DFT results

[rMS-RPBEl] CsRbAuP [P21/m], K substituting for Rb, 1 in 8 (remark: doubtful: it includes the strain energy of another functional's geometry): substitution energy E_sub = -0.02 eV
[HSE06] Au5 Ba2 Ge3 [#115], neutral Ar at an interstitial site (Ar(i)), 30-atom cell, chemical potentials of the pure elements (remark: doubtful: it includes the strain energy of another functional's geometry): E_f = 3.92 eV
[revTPSS] Heusler TiCu2Al, Pt on the Cu site (Pt(Cu)), substitution level 1/16 (remark: doubtful: it includes the strain energy of another functional's geometry): substitution energy E_sub = -1.57 eV
[r²SCAN+rVV10] Hf1 S3 Se3 Sn2, Pb on the Sn site (Pb(Sn)) (next to 4 S and 2 Se) in a sheet, with 16.7% lead: computed max. energy gap near E_F = 0.500 eV, computed highest occupied to lowest unoccupied eigenvalue gap = 0.500 eV
[PBEsol] Cd1 Hg1 S2 [#115], (100) surface plane, 6.2-Å-thick slab: ionization energy = 5.67 eV
[SOGGA] Ni3Al2 [Fdd2], (100) surface, 6.3 Å film (remark: doubtful: the cells may differ in a second way, such as a distortion that only some of them made, so their differences needn't come from the stated change): WF = 4.80 eV
[r²SCAN+rVV10] Ge1 Mn12 Si3 [#221] (remark: doubtful: the cell isn't fully relaxed): cell volume per atom = 10.9 Å3/atom
[HSE06] delafossite CuAlO2 [R-3m], Co substituting for Cu, 1 in 16: length of lattice vector a = 2.855 Å, c-axis length = 16.95 Å, average distance from the dopant site to its 2 nearest neighbors = 1.866 Å, per-atom volume change ΔV/V_0 = 0.137 %
[PBEsol] Al3 Ge2 Pt1 Y3 [#189], neutral Al-on-Ge antisite (Al(Ge)), 27-atom supercell: density of states within about 0.4 eV of the Fermi energy = 0.375 states/eV per atom
[r2SCAN] NbCo3, (0001) film, about 14 Å thick, with Cu for the outermost Co (remark: doubtful): WF = 4.97 eV
[PBEsol] Ga1 Ir1 Ru1 V1 [#216], (110) surface plane, 8.5-Å-thick slab: surface energy per unit area = 2.06 J/m²
[r2SCAN] Ag1 Rb5 Sb2 [#166], neutral Rb monovacancy (V(Rb)) (next to 8 Rb and 6 Sb), 32-atom cell, chemical potentials of the pure elements: E_f = 0.91 eV